Simulation summary

formula & symmetry & method & CIELAB lightness & color coordinate a* & b* coordinate in CIELAB colour space & C* \\
\hline
Mg$_{2}$Pd$_{3}$Ag & P-3m1 & DFT-r2SCAN & 81 & -1 & 4 & 4 \\
Ca$_{2}$CuZn$_{5}$ & Cmcm & DFT-r2SCAN & 89 & 0.00 & 3 & 3 \\